First-principles data

crystal	symmetry	theory	result	experimental value
Ti8CO4	P-4m2, No. 115	r2SCAN+rVV10	density ρ 5.12 g/cm³; E_hull (compound itself excluded from the hull) 106 meV per atom; atomisation energy per atom 6.42 eV/atom; D(EF) 0.71 per eV per atom	-
CeSi2	P6/mmm	DFT-r2SCAN	density ρ 5.52 g/cm³; D(EF) 0.88 per eV per atom	CeSi2 (I41/amd): density 5.41 g/cm³
CuZn(CN)3	Ima2	DFT-r2SCAN	density ρ 1.83 g/cm³; E_hull (compound itself excluded from the hull) 322 meV per atom; atomisation energy per atom 5.08 eV/atom	-
YLuO3	R3c, No. 161	r2SCAN+rVV10	density ρ 7.44 g/cm³; atomisation energy per atom 7.37 eV/atom	-